{"compound": "bare ruthenium(0001)", "system": "reaction Hf(OiPr)4 → C12H27HfO4* + H* (by C-H scission; Hf(OiPr)4 = tetraisopropoxohafnium) at a full inhibitor layer of aniline (bound by aniline → C6H6N* + ½ H2; 1.9 per nm²), slab cell with a surface area of 1.57 nm²", "method": "r2SCAN+rVV10", "remark": "an unconfirmed saddle", "transition-state Bader charge of the reacting Ru atom [e]": 0.04, "transition-state Bader charge of the reacting C atom [e]": 0.49, "transition-state Bader charge of the reacting H atom [e]": -0.11}